Simulation summary

Compound; Space group; System; Method; Result
rhombohedral AgYO₂; R3̄m, No. 166; -; HSE06 hybrid DFT; "high-frequency relative permittivity 4.19; index of refraction (n) 2.05; birefringence δ 0.049; sub-bandgap reflectance 0.118; electronic polarizability 8.11 Å³ per formula unit"
orthorhombic Ta₂Ba₂TeO₁₀; Pbca, No. 61; -; r2SCAN meta-GGA; "average vibrational frequency of the barium atoms 91 cm-1; average vibrational frequency of the tantalum atoms 182 cm-1; average vibrational frequency of the tellurium atoms 258 cm-1; average vibrational frequency of the oxygen atoms 450 cm-1"
rhombohedral PtCa₃O₆; R3̄, No. 148; -; r2SCAN meta-GGA; "Ca RMS displacement per axis at 298 K 0.083 Å; Pt RMS displacement per axis at 298 K 0.063 Å; O RMS displacement per axis at 298 K 0.088 Å"
tetragonal Li₂GeF₆; P4₂/mnm, No. 136; negative charge carriers (e⁻); r2SCAN with spin–orbit coupling; "thermoelectric power (TEP) at 600 K with doping of 1e+18 per cubic centimetre -561 μV K⁻¹; thermoelectric power (TEP) at 600 K with doping of 1e+19 per cubic centimetre -364 μV K⁻¹; thermoelectric power (TEP) at 600 K with doping of 1e+20 per cubic centimetre -178 μV K⁻¹; thermoelectric power (TEP) at 600 K with doping of 1e+21 per cubic centimetre -49 μV K⁻¹"